First-principles data

a-InGaZnO4 (cooling rate 270 K/ps), Zn atom (bonded to 4 O; 2.36 Å from the defect) at interstitial H (charge +1; as a hydroxyl; nearest metals Zn at 2.4 Å, In at 2.6 Å, Ga at 2.6 Å, In at 2.8 Å and In at 2.9 Å); LAK on r2SCAN geometries (remark: such values missed their lab check; a learned potential made the glass); ⁶⁷Zn quadrupolar coupling constant C_Q -24.4 MHz